Calculated properties

| compound | observed | functional | remark | result |
|---|---|---|---|---|
| IrO<sub>2</sub> (100) [P4<sub>2</sub>/mnm] on top of ZrO<sub>2</sub> (100) [P4<sub>2</sub>/nmc] | - | r2SCAN+rVV10 with HSE06 band edges | this method failed a lab check: a barrier's change between two metals on one substrate | φ<sub>Bn</sub> 2.72 eV; φ<sub>Bp</sub> 2.97 eV |
| Fm-3m Al(100) on Fd-3m C(100) | Al on C (diamond): Schottky barrier for holes = 1.9 eV (single crystal, chemically cleaned surface, C-V) | r2SCAN+rVV10 with HSE06 band edges | this method failed a lab check: a barrier's change between two metals on one substrate | φ<sub>Bn</sub> 4.57 eV; φ<sub>Bp</sub> 0.737 eV |
| RuO<sub>2</sub> (100) [P4<sub>2</sub>/mnm] on top of AgCoO<sub>2</sub> (0001) [P6<sub>3</sub>/mmc] | - | r2SCAN+rVV10 with HSE06 band edges | this method failed a lab check: a barrier's change between two metals on one substrate | φ<sub>Bn</sub> 1.50 eV; φ<sub>Bp</sub> 1.30 eV |
| Ti<sub>2</sub>AlC (0001) [P6<sub>3</sub>/mmc] on top of CaF<sub>2</sub> (111) [Fm-3m] | - | r2SCAN+rVV10 with HSE06 band edges | this method failed a lab check: a barrier's change between two metals on one substrate | φ<sub>Bn</sub> 2.12 eV; φ<sub>Bp</sub> 7.37 eV |
| LaSi deposited on InGaAs<sub>2</sub> (110) | - | r2SCAN with HSE06 band edges | this method failed a lab check: a barrier's change between two contacts on one III–V crystal; this method failed a lab check: a barrier's change between two nitrides or other such compounds on Si or Ge | φ<sub>Bn</sub> -0.0677 eV; φ<sub>Bp</sub> 0.587 eV |
| Ca on Ga2AsP(110) | - | r2SCAN with HSE06 band edges | this method failed a lab check: a barrier's change between two contacts on one III–V crystal; this method failed a lab check: a barrier's change between two nitrides or other such compounds on Si or Ge | φ<sub>Bn</sub> 0.922 eV; φ<sub>Bp</sub> 0.886 eV |
| I4/mcm Ta2Ni(101) on P-4m2 InGaAs2(100) [zincblende (110)] | - | r2SCAN+rVV10 with HSE06 band edges | this method failed a lab check: a barrier's change between two metals on one substrate | φ<sub>Bn</sub> 0.0464 eV; φ<sub>Bp</sub> 0.513 eV |
| P-3m1 Sc2C(0001) on I41/amd BaCu2O2(100) | - | r2SCAN+rVV10 with HSE06 band edges | this method failed a lab check: a barrier's change between two metals on one substrate | φ<sub>Bn</sub> 0.191 eV; φ<sub>Bp</sub> 2.39 eV |
| P4/mmm TiAl(110) on I4122 CdAs2(100), fit 3 | - | r2SCAN+rVV10 with HSE06 band edges | this method failed a lab check: a barrier's change between two metals on one substrate | φ<sub>Bn</sub> 0.150 eV; φ<sub>Bp</sub> 0.760 eV |
| P63/mmc Mo2GaC(0001) on P63/mmc WS2(0001) | - | r2SCAN+rVV10 with HSE06 band edges | this method failed a lab check: a barrier's change between two metals on one substrate | φ<sub>Bn</sub> 0.401 eV; φ<sub>Bp</sub> 1.10 eV |
| Au (111) on YF<sub>3</sub> (111) (β-YF3 type) | - | r2SCAN+rVV10 with HSE06 band edges | - | φ<sub>Bn</sub> 4.85 eV |
| Au (001) on ZrO<sub>2</sub> (100) (polar orthorhombic hafnia structure) | Au on ZrO2: Schottky barrier for electrons = 3.5 eV (ALD film on (100) Si, internal photoemission) | r2SCAN+rVV10 with HSE06 band edges | - | φ<sub>Bn</sub> 1.88 eV |